DFT results

When Ta₃B₂(110) (P4/mbm)/NbSb₂(001) (C2/m) is calculated with r2SCAN+rVV10, the work of separation is 3.76 J m⁻², the minimum atom–atom distance between film and substrate is 2.68 Å and the work function of the film minus that of the substrate is 1.17 eV.
When As₂Te₃(100) (C2/m)/FeP₂(010) (Pnnm) is calculated with r2SCAN+rVV10, the work of separation is 0.587 J m⁻², the minimum atom–atom distance between film and substrate is 2.63 Å and the interfacial dipole is -0.607 eV.
We ran r2SCAN+rVV10 on W(100) (Im3̄m)/Y₄C₅(010) (Pbam), coincidence cell 2 and found that its work of separation is 4.27 J m⁻², its minimum atom–atom distance between film and substrate is 1.98 Å and its work function of the film minus that of the substrate is 1.61 eV.
We ran r2SCAN+rVV10 on LaTaO₄(100) (P2₁/c)/CuInSe₂(110) (I4̄2d) and found that its work of separation is 0.715 J m⁻², its minimum atom–atom distance between film and substrate is 2.16 Å and its interfacial dipole is -1.04 eV.
We ran r2SCAN+rVV10 on ZrGe(001) (Pnma)/SiTe₂(101̄0) (P3̄m1) and found that its work of separation is 1.79 J m⁻², its minimum atom–atom distance between film and substrate is 2.87 Å and its work function of the film minus that of the substrate is -0.756 eV.
When Zn₂PN₃(100) (Cmc2₁)/MgNb₂O₆(100) (Pbcn) is calculated with r2SCAN+rVV10, the work of separation is 1.53 J m⁻², the minimum atom–atom distance between film and substrate is 2.00 Å and the interfacial dipole is 1.91 eV.
We ran r2SCAN+rVV10 on I4/mcm Ta2Si(112) on Pm-3m YPd3(111) and found that its work of separation is 3.59 J m⁻², its minimum atom–atom distance between film and substrate is 2.49 Å and its work function of the film minus that of the substrate is -0.0281 eV.
When Pnma SrCO3(100) on Cmc21 Ge2ON2(100), fit 3 is calculated with r2SCAN+rVV10, the work of separation is 1.57 J m⁻², the minimum atom–atom distance between film and substrate is 1.81 Å and the interfacial dipole is -2.73 eV.
We ran r2SCAN+rVV10 on Ti₆O(101̄1) (P3̄1c)/Ru(101̄1) (P6₃/mmc) and found that its work of separation is 5.84 J m⁻², its minimum atom–atom distance between film and substrate is 2.31 Å and its work function of the film minus that of the substrate is -1.51 eV.
When NbN(100) (Fm3̄m)/Sr₄As₂O(001) (I4/mmm) is calculated with r2SCAN+rVV10 (remark: this method failed a lab check: work of separation), the work of separation is 0.857 J m⁻².
We ran r2SCAN+rVV10 on Pm-3n Mo3Si(100) on F-43m NiMnSb(111), fit 2 and found that its work of separation is 3.59 J m⁻², its minimum atom–atom distance between film and substrate is 2.38 Å and its work function of the film minus that of the substrate is 0.267 eV.
When Dy₂O₃(110) (Ia3̄)/GaGeTe(0001) (R3̄m) is calculated with r2SCAN+rVV10, the work of separation is 0.389 J m⁻², the minimum atom–atom distance between film and substrate is 2.97 Å and the interfacial dipole is -0.154 eV.
We ran r2SCAN+rVV10 on BaSnO₃(110) (Pm3̄m)/ZnAl₂S₄(110) (Fd3̄m) and found that its work of separation is 1.23 J m⁻², its minimum atom–atom distance between film and substrate is 1.73 Å and its interfacial dipole is -0.898 eV.
When LiC(011) (Immm)/LiCl(100) (Fm3̄m) is calculated with r2SCAN+rVV10, the work of separation is 0.505 J m⁻², the minimum atom–atom distance between film and substrate is 2.32 Å and the interfacial dipole is -0.408 eV.
When BaSnO₃(110) (Pm3̄m)/ScAl₃N₄(010) (Cm) [wurtzite (11-20)] is calculated with r2SCAN+rVV10, the work of separation is 1.88 J m⁻², the minimum atom–atom distance between film and substrate is 1.78 Å and the interfacial dipole is -0.305 eV.
We ran r2SCAN+rVV10 on P-4m2 AlInP2(100) [zincblende (110)] on I4/mmm Ba2ZnN2(001) and found that its work of separation is 0.687 J m⁻², its minimum atom–atom distance between film and substrate is 2.15 Å and its interfacial dipole is 2.69 eV.
We ran r2SCAN+rVV10 on Ta₃B₂(111) (P4/mbm)/Co₂AlSi₂(0001) (P3̄m1) and found that its work of separation is 4.12 J m⁻², its minimum atom–atom distance between film and substrate is 2.05 Å and its work function of the film minus that of the substrate is -0.772 eV.
We ran r2SCAN+rVV10 on P4/nmm BaHI(001) on I4/mmm Ba2HfS4(001) and found that its work of separation is 0.469 J m⁻², its minimum atom–atom distance between film and substrate is 3.32 Å and its interfacial dipole is 0.666 eV.
When Ru(0001) on Ga2O3(01−12) (corundum structure) is calculated with r2SCAN+rVV10 (remark: this method failed a lab check: a work of adhesion's change between two substrates), the work of separation is 1.95 J m⁻², the adhesion work (no more than twice the surface energy of the metal) is 1.95 J m⁻² and the Young's contact angle is 113 deg.
When AgAlS₂(101) (I4̄2d)/BaHfN₂(001) (P4/nmm) is calculated with r2SCAN+rVV10, the work of separation is 0.991 J m⁻², the minimum atom–atom distance between film and substrate is 2.05 Å and the interfacial dipole is 2.35 eV.
We ran r2SCAN+rVV10 on Zn(0001) (P6₃/mmc)/KN₃(100) (I4/mcm) (remark: this method failed a lab check: work of separation) and found that its work of separation is 0.338 J m⁻².
We ran r2SCAN+rVV10 on Mg(101̄0) (P6₃/mmc)/YGe₃(001) (Cmcm) and found that its work of separation is 1.51 J m⁻², its minimum atom–atom distance between film and substrate is 2.57 Å and its work function of the film minus that of the substrate is -0.386 eV.
When TaRu(110) (P4/mmm)/Hf₂Si(101) (I4/mcm) is calculated with r2SCAN+rVV10, the work of separation is 4.65 J m⁻², the minimum atom–atom distance between film and substrate is 2.54 Å and the work function of the film minus that of the substrate is 1.14 eV.
We ran r2SCAN+rVV10 on LaOBr(001) (P4/nmm)/CaS(100) (Fm3̄m) and found that its work of separation is 0.467 J m⁻², its minimum atom–atom distance between film and substrate is 3.00 Å and its interfacial dipole is 0.244 eV.